crystal  case  method  remark  result
β-Si3N4(0001) with 6.0 F and 6.0 NH per nm²  N atom (in C6H18N3Zr; bonded to 2 C and Zr; one of 3 alike) of reacted Zr(NMe2)4 (split into C6H18FN3Zr (with F from the slab, with no bond to the surface) and C2H6N (on Si)), coverage 0.67 per nm²  HSE06 ΔSCF on r2SCAN+rVV10 geometries  its lab check passed, but had no case like this; other products may be lower  N 1s BE (vs. E_vac of the adsorbate-free surface, one-point calibration to experiment) 403.31 eV; N 1s core-level shift with respect to the substrate line 0.52 eV
a single C adatom on Zr(0001)  -  r2SCAN+rVV10  not checked against measurements; the adatom is metastable, as it's lower once it enters or rearranges the surface; the slab's magnetism may be an artefact  ΔE_ads from the free atom (negative = exothermic) -8.139 eV